DFT results

formula & case & method & remark & nuclear quadrupole coupling constant C_Q of ⁶⁷Zn [MHz] & EFG asymmetry parameter η \\
\hline
InGaZnO4 in the amorphous state & Zn atom (bonded to 4 O; 3.98 Å from the defect) at an O vacancy holding one H (charge +1; as H on metal; the missing O was bonded to 1 In, 1 Ga and 1 Zn; nearest metals Zn at 2.0 Å, Ga at 2.0 Å, In at 2.5 Å, Ga at 2.7 Å and Ga at 3.1 Å) & r²SCAN & such values missed their lab check; a learned potential made the glass & 19.9 & 0.41 \\